Simulation summary

Within DFT (PBEsol), Co5CuAl4 (space group P4/mmm, No. 123) (fixed Ir5CuAl4 cell) is found to have a density of states within about 0.2 eV of the Fermi level of 0.840 states/eV per atom, a spin polarisation near the Fermi level of -48.63 % and a largest spin moment on one atom of 0.768 μB.

Within DFT-LDA, Au3Ge (space group Pm-3m, No. 221) is found to have a density of states within about 0.2 eV of the Fermi level of 0.289 states/eV per atom, a mean Fermi velocity of 9.013 10⁵ m/s and an energy relative to the Pmmn structure of 51.58 meV/atom.